First-principles data

Crystal  Space group  Case  Method  Remark  Calculated bandgap energy [eV]  measured
C6H4S4  P21/c, #14  at 3 GPa  rVV10  -  1.0  -
copper aluminum disulfide  Pmn21, #31  -  DFT-HSE06  -  1.3  CuAlS2 (chalcopyrite): band gap = 3.5 eV (approximate)
Ca2HfTiO6  I4/m, #87  -  DFT-HSE06  -  4.6  -
ZrVF6  I4/mmm, #139  -  DFT-r2SCAN  doubtful  1.7  -
Pb5ZnSe6  C2/m  +3% uniaxial strain along [001], other dimensions held  evGW0@PBEsol  -  0.8  -
LiScPdGe  F-43m, #216  -  DFT-HSE06  -  0.8  -
VCo2Sn  Fm-3m  -  rSCAN  -  0.0  -
KHgBr3  Pm-3m, #221  -  optB86b-vdW  -  0.0  -
Zr6SiSb2  P-62m, #189  -  DFT (LDA)  -  0.0  -
RuNi5Si6  Pmm2  -  DFT-r2SCAN  -  0.0  -
Cs2CdS2  Ibam, #72  -  DFT (LDA)  -  2.0  -
GePb8C3  P3m1, #156  -  DFT-HSE06  -  0.0  -
Hf5TiRh8In2  P2/m, #10  -  DFT-HSE06  -  0.0  -
MnNiSn  Cmcm, #63  -  PBEsol+DMFT  -  0.0  -
Ti2NbCo6Ni3  R3m  +0.5% biaxial strain in the (11-20) plane  DFT-HSE06  -  0.0  -
PbSnTeSe  Pmm2, #25  under uniaxial strain of -1.5% in the [100] direction  DFT-HSE06  -  0.3  -
CoTa2Ge2  C2/m, #12  -  DFT-r2SCAN  -  0.0  -
CuMoF6  R-3  -  DFT-r2SCAN  -  0.0  -
BaAl2Hf2O8  P-3, #147  -  DFT-r2SCAN  -  4.7  -
TaV2C2  R-3m, #166  -  optPBE-vdW  -  0.0  -
ZrAu3S4  P-43m, #215  -  DFT-HSE06  -  0.0  -
NbCr3C2N2  C2/m, #12  -  DFT (LDA)  -  0.0  -
TiNb3Se8  P-3m1, #164  -  HSE06+D3(BJ)  -  0.0  -
AuPd3  Cmmm  at 4.5 GPa  optB88-vdW  -  0.0  -
C3H9Br2IS  C2/c, #15  -  BEEF-vdW  -  2.4  -
Y4HfZr3O14  R-3m  -  PBE0@PBE  -  5.4  -
WPd  P4/nmm, #129  -  DFT-r2SCAN  -  0.0  -
Pb2CaB6O12  R-3, #148  -2.25% isotropic strain within the (0001) plane  r2SCAN+rVV10  -  4.6  -
MgZnSe2  I-42d, #122  -  PBE0  -  3.7  -
Cu4Si  I4/m  +1% uniaxial strain along [110]  DFT-HSE06  -  0.0  -
La2TaN3O  Immm, #71  -  DFT (LDA)  doubtful: the gap is so narrow that the bands may be crossed or inverted  0.1  -
C6H8Al2O4  P-1  +1% uniaxial strain along [001]  HSE06+D3(BJ)  -  3.7  -